Computed values

- LiNi2 (Fd-3m): DFT (LDA) (remark: without LO-TO splitting) highest-frequency Γ mode without LO–TO splitting 436 cm-1
- MgScPt2Ga2 (P-3m1): PET-MAD-S 1.6 (machine-learned potential) (remark: without LO-TO splitting) highest-frequency Γ mode without LO–TO splitting 311 cm-1